Crystal & Symmetry & System & Theory & Work function φ [eV] \\
\hline
Ti6ZnAs2 & P-62m & (10-10) surface, 17.8 Å film & r²SCAN+D3(BJ) & 3.86 \\
MgZr2(10-11) surface & C2/m & 8.2 Å slab & MGGAC & 3.83 \\
MgVN2(11-20) surface & R-3m & 8.7 Å slab & DFT-r2SCAN & 3.34 \\
Zr2Co2Al & P4/mbm & (100) surface, 10.3 Å film & DFT-HSE06 & 3.47 \\
La6ZnIn & I4/mmm & (100) surface, 5.3 Å film & DFT-r2SCAN & 2.94 \\
La2AuCu & - & (110) film, about 8 Å thick (on the ordered crystal's own axes) & DFT-PBEsol & 3.01 \\
NiCu3(100) surface & I4/mmm & 5.3 Å slab & WC & 4.74 \\
RuIrO4(010) surface & Cmmm & 12.6 Å slab & DFT (LDA) & 6.17 \\